First-principles data

| Compound | System | Method | Remark | Classical capture barrier from the configuration-coordinate curves (hole capture at charge -1) [eV] |
|---|---|---|---|---|
| monoclinic hafnium oxide | (Nᵢ–Ti_Hf) defect complex, net spin 1 μB at charge 0 and 0 μB at charge -1 | r²SCAN | one charge is never the lowest (negative U); the host also self-traps holes; from an extrapolated curve; such barriers missed their lab check, and real ones can be far lower | 0.06 |